DFT (PBEsol) predicts that the V_Ti-N_i associate in TiSi (titanium silicide) [Pnma, orthorhombic] (remark: not checked against measurements) has a defect formation energy relative to the lowest-energy N site at the Ti-rich limit where a native defect becomes spontaneous of 5.23 eV, a defect formation energy relative to the lowest-energy N site at the Si-rich limit where a native defect becomes spontaneous of 0.12 eV and an E_f − E_f,min for N sites at mid-range chemical potentials of 1.89 eV.

r2SCAN meta-GGA predicts that interstitial N next to a vacancy of Zr in Zr4Al3 [P6/mmm] (vacancy on the 2d Zr site) (remark: not checked against measurements; probably only metastable against splitting into two defects) has a defect formation energy relative to the lowest-energy N site at the Zr-rich limit where a native defect becomes spontaneous of 4.22 eV, a defect formation energy relative to the lowest-energy N site at the Al-rich limit where a native defect becomes spontaneous of 2.88 eV and an E_f − E_f,min for N sites at mid-range chemical potentials of 3.55 eV.